We ran CCSD(T)//ωB97X-D3(BJ) on the gas-phase dissociative ionization e⁻ + CoH(chd) → CoH + chd⁺ + 2 e⁻ (chd: 1,3-cyclohexadiene) (remark: not checked against measurements; spin-contaminated) and found that its thermodynamic threshold (T = 0 K) is 10.23 eV.
We ran PBE0-D3(BJ)//ωB97X-D3(BJ) on the gas-phase ion-pair formation e⁻ + NbF5(SMe2) → NbF4(SMe2)⁺ + F⁻ + e⁻ (remark: not checked against measurements) and found that its thermodynamic threshold (T = 0 K) is 9.00 eV.
When dissociative electron ionisation of an isolated PtBr2(CO)2 molecule giving neutral PtBr(CO)2, Br⁺ and 2 outgoing electrons is calculated with CCSD(T)//ωB97X-D3(BJ) (remark: not checked against measurements), the thermodynamic threshold (T = 0 K) is 14.54 eV.
We ran CCSD(T)//ωB97X-D3(BJ) on the gas-phase ion-pair formation e⁻ + InF3(SMe2) → InF3⁻ + Me2S⁺ + e⁻ (remark: not checked against measurements) and found that its thermodynamic threshold (T = 0 K) is 7.49 eV.
We ran PBE0-D3(BJ)//ωB97X-D3(BJ) on the gas-phase dissociative ionization e⁻ + PdCpH → PdH + Cp⁺ + 2 e⁻ (remark: not checked against measurements) and found that its thermodynamic threshold (T = 0 K) is 10.19 eV.
When the gas-phase dissociative electron attachment e⁻ + Nb(iPr)Cl4 → NbCl4 + iPr⁻ is calculated with PBE0-D3(BJ)//ωB97X-D3(BJ) (remark: not checked against measurements), the thermodynamic threshold (T = 0 K) is 1.76 eV.
When the gas-phase ion-pair formation e⁻ + BH(tBu)2 → BH(tBu)⁺ (rearranged) + tBu⁻ + e⁻ is calculated with B2GP-PLYP-D3(BJ)//ωB97X-D3(BJ) (remark: not checked against measurements), the thermodynamic threshold (T = 0 K) is 9.84 eV.
When the gas-phase dissociative ionization e⁻ + SiH(NMe2) → SiH + NMe2⁺ (rearranged) + 2 e⁻ is calculated with ωB97M-V//ωB97X-D3(BJ) (remark: not checked against measurements), the thermodynamic threshold (T = 0 K) is 9.86 eV.
When the gas-phase dissociative ionization e⁻ + GaMe2(hmds) → GaMe2 + hmds⁺ (rearranged) + 2 e⁻ (hmds: bis(trimethylsilyl)amido) is calculated with B2GP-PLYP-D3(BJ)//ωB97X-D3(BJ) (remark: not checked against measurements), the thermodynamic threshold (T = 0 K) is 9.84 eV.
We ran r2SCAN-D4//ωB97X-D3(BJ) on the gas-phase dissociative ionization e⁻ + NMe2Pr → nPr + NMe2⁺ (rearranged) + 2 e⁻ (parent molecule: N,N-dimethylpropylamine) and found that its thermodynamic threshold (T = 0 K) is 8.86 eV.
We ran ωB97M-V//ωB97X-D3(BJ) on the gas-phase dissociative ionization e⁻ + RhCp(vtms) → Rh(vtms)⁺ (rearranged) + Cp + 2 e⁻ (vtms: vinyltrimethylsilane) (remark: not checked against measurements) and found that its thermodynamic threshold (T = 0 K) is 9.90 eV.
We ran B2GP-PLYP-D3(BJ)//ωB97X-D3(BJ) on the gas-phase dissociative ionization e⁻ + Ta(NMe2) → Ta + NMe2⁺ (rearranged) + 2 e⁻ (remark: not checked against measurements; spin-contaminated; an atom's spin-orbit lowering may be too small) and found that its thermodynamic threshold (T = 0 K) is 9.34 eV.